Formula & Symmetry & Case & Method & Remark & Result \\
\hline
CuBiBr$_2$I$_2$ & P2/m & P = 1.5 GPa & r²SCAN+rVV10 & - & calculated band gap 0.59 eV \\
zincblende cobalt mononitride & - & - & GGA-PBE & - & volume 9.6 Å³ per atom \\
OsSbS & P2$_1$/c & - & GGA-PBEsol & - & hole mass (harmonic mean over directions) 0.538 m_e \\
Cd2SSe & P-4m2 & +1.5% biaxial strain in the (001) plane & WC & - & calculated band gap 0.60 eV \\
HfWN$_2$ & P$\bar{6}$m2 & (0001) in-plane biaxial strain of +2.4% & r²SCAN & - & volume 11.1 Å³ per atom \\
Cs$_3$Cu$_8$Se$_6$ & C2/m & - & GGA-PBEsol & - & shortest distance from Cu to its first shell of neighbours 2.353 Å; longest distance from Cu to its first shell of neighbours 3.011 Å \\
Au$_5$CoSn$_2$ & Pmm2 & P = 2.5 GPa & BLYP & - & density of states at the Fermi level 0.690 states/eV per atom; spin polarisation near the Fermi level -54.57 %; largest spin moment on one atom 1.489 μB \\
Sc$_2$Bi$_2$As$_3$Cl$_3$ & C2/m & - & PBE+D3(BJ) & - & density 5.278 g/cm³; mean distance to the nearest neighbour 2.659 Å; lattice constant a 18.90 Å; lattice constant b 3.857 Å; lattice constant c 7.241 Å; β of the conventional cell 90.19 ° \\
ZrRu$_2$N$_3$ & I4/mmm & - & GGA-PBE & doubtful & density of states within about 0.2 eV of the Fermi level 0.552 states/eV per atom; spin polarisation near the Fermi level -12.83 % \\
Ge$_2$SiC & P3m1 & (0001) in-plane biaxial strain of -1.5% & r²SCAN & - & calculated band gap 0.00 eV \\
W2C & P-31m & -1.5% biaxial strain in the (0001) plane & r²SCAN & - & volume 12.3 Å³ per atom \\
Mo$_2$SSe$_3$ & - & atomically thin sheet, ε$_{biax}$ = -1.6% in plane & GGA-PBEsol & - & calculated smallest direct gap 1.570 eV \\